DFT results

Crystal	Symmetry	Case	Method	Remark	Magnetization M [μ_B/atom]
BFN (Ba2FeNbO6)	Amm2	FM spin arrangement	HSE06 hybrid DFT	-	0.5
cubic CsMnF3	Pm-3m	-	HSE06 hybrid DFT	not the ground state	1.0
TiAl	P-6m2	-	DFT (PBE)	doubtful	0.0
CaFe2HfO6	R32	at p = 3 GPa	DFT (PBEsol)	-	0.6